Formula & System & Theory & Remark & Lowest-energy charge state when the Fermi level is at the conduction band edge of the WSe2 monolayer [e] \\
\hline
a Se vacancy with added F near the interface of amorphous HfO2 on monolayer WSe2 & 1.6 Å into the monolayer WSe2 from interface 1 & r²SCAN+rVV10 & one site in one model; shallow levels aren't counted; includes a wider rearrangement of the stack; its depth differs with its charge & -2 \\